DFT results

YRu$_{2}$Ga$_{2}$C (P4/mmm, No. 123) by r2SCAN meta-GGA → resistivity times mean free path, ρλ (along c) 12.81 10⁻¹⁶ Ω m²
LaPdGe (P6$_{3}$/mmc, No. 194) by GGA-PBEsol → resistivity times mean free path, ρλ (along c) 11.45 10⁻¹⁶ Ω m²
Hf2V3Rh (R-3m) by r2SCAN meta-GGA → resistivity times mean free path, ρλ (along c) 17.59 10⁻¹⁶ Ω m²
Ag$_{2}$B (P-3m1, No. 164) by GGA-PBEsol → resistivity times mean free path, ρλ (along c) 18.87 10⁻¹⁶ Ω m²
BaNiSn$_{2}$Ge (I4mm, No. 107) by r2SCAN meta-GGA → resistivity times mean free path, ρλ (along c) 23.81 10⁻¹⁶ Ω m²
TiRhSi (P63/mmc) by r2SCAN meta-GGA → resistivity times mean free path, ρλ (along c) 4.105 10⁻¹⁶ Ω m²
CaRuPtSi$_{2}$ (I-4m2, No. 119) by r2SCAN meta-GGA → resistivity times mean free path, ρλ (along c) 14.09 10⁻¹⁶ Ω m²
GeMo$_{2}$SiSb$_{2}$ (P-4m2, No. 115) by r2SCAN meta-GGA → resistivity times mean free path, ρλ (along c) 30.27 10⁻¹⁶ Ω m²
Hf$_{3}$CN$_{2}$ (I4/mmm, No. 139) by r2SCAN meta-GGA → resistivity times mean free path, ρλ (along c) 19.18 10⁻¹⁶ Ω m²
Zr$_{2}$NbC$_{3}$ (I4/mmm, No. 139) by GGA-PBEsol → resistivity times mean free path, ρλ (along c) 12.10 10⁻¹⁶ Ω m²
HfIrGe (P-6m2) by r2SCAN meta-GGA → resistivity times mean free path, ρλ (along c) 6.932 10⁻¹⁶ Ω m²
Pt$_{3}$Pd$_{2}$Cu (P-3m1, No. 164) by r2SCAN meta-GGA → resistivity times mean free path, ρλ (along c) 8.783 10⁻¹⁶ Ω m²
BaLaAu2As2 (P-3m1) by GGA-PBEsol (remark: doubtful) → resistivity times mean free path, ρλ (along c) 447.7 10⁻¹⁶ Ω m²
MoPt$_{2}$ (I4/mmm, No. 139), in the TaPt$_{2}$ lattice by r2SCAN meta-GGA → resistivity times mean free path, ρλ (along c) 32.56 10⁻¹⁶ Ω m²
Lu$_{2}$AuO$_{2}$ (I4/mmm, No. 139) by r2SCAN meta-GGA (remark: doubtful: two programs disagree under PBEsol) → resistivity times mean free path, ρλ (along c) 1697 10⁻¹⁶ Ω m²
W$_{2}$Mo$_{3}$ (I4/mmm, No. 139) by GGA-PBEsol → resistivity times mean free path, ρλ (along c) 6.961 10⁻¹⁶ Ω m²
φ-AgIn$_{2}$ by GGA-PBEsol → resistivity times mean free path, ρλ (along c) 9.891 10⁻¹⁶ Ω m²
BaLaCa$_{2}$Pt (P4/mmm, No. 123), in the BaSrCa$_{2}$Pt lattice by r2SCAN meta-GGA → resistivity times mean free path, ρλ (along c) 23.24 10⁻¹⁶ Ω m²
SrAgLiSi$_{2}$ (I-4m2, No. 119), in the SrAgCuSi$_{2}$ lattice by GGA-PBEsol → resistivity times mean free path, ρλ (along c) 10.91 10⁻¹⁶ Ω m²
Mg$_{2}$Cu (P6$_{3}$/mmc, No. 194), in the Mg$_{2}$Pd lattice by GGA-PBEsol → resistivity times mean free path, ρλ (along c) 10.53 10⁻¹⁶ Ω m²
HfTa$_{2}$Ru$_{3}$ (P4/mmm, No. 123), in the HfZr$_{2}$Ru$_{3}$ lattice by GGA-PBEsol → resistivity times mean free path, ρλ (along c) 13.09 10⁻¹⁶ Ω m²
AgCu5 (R32), on the lattice of RhCu5 by GGA-PBEsol → resistivity times mean free path, ρλ (along c) 8.733 10⁻¹⁶ Ω m²
WNi$_{3}$ (I4/mmm, No. 139) by r2SCAN meta-GGA → resistivity times mean free path, ρλ (along c) 25.77 10⁻¹⁶ Ω m²
CaRh$_{2}$Ge$_{2}$ (I4/mmm, No. 139) by r2SCAN meta-GGA → resistivity times mean free path, ρλ (along c) 14.54 10⁻¹⁶ Ω m²
Ti$_{2}$Ru (P4/mmm, No. 123) by GGA-PBEsol → resistivity times mean free path, ρλ (along c) 13.87 10⁻¹⁶ Ω m²
YCu$_{3}$P (I4mm, No. 107), in the YRh$_{3}$P lattice by GGA-PBEsol → resistivity times mean free path, ρλ (along c) 10.40 10⁻¹⁶ Ω m²
MgNiIn (I4mm) by r2SCAN meta-GGA (remark: doubtful) → resistivity times mean free path, ρλ (along c) 18.57 10⁻¹⁶ Ω m²
Au$_{3}$Ag$_{2}$Sn (R32, No. 155), in the Au$_{3}$In$_{2}$Sn lattice by GGA-PBEsol → resistivity times mean free path, ρλ (along c) 15.28 10⁻¹⁶ Ω m²
SrZnAgSn$_{2}$ (I-4m2, No. 119), in the SrMgAgSn$_{2}$ lattice by GGA-PBEsol → resistivity times mean free path, ρλ (along c) 30.43 10⁻¹⁶ Ω m²
Ca$_{2}$Zn$_{3}$La (P4/mmm, No. 123) by GGA-PBEsol → resistivity times mean free path, ρλ (along c) 23.03 10⁻¹⁶ Ω m²
YHfZr$_{2}$N (P4/mmm, No. 123) by r2SCAN meta-GGA → resistivity times mean free path, ρλ (along c) 15.06 10⁻¹⁶ Ω m²
Au2SbTe (P-6m2), on the lattice of Cu2SbTe by GGA-PBEsol → resistivity times mean free path, ρλ (along c) 9.142 10⁻¹⁶ Ω m²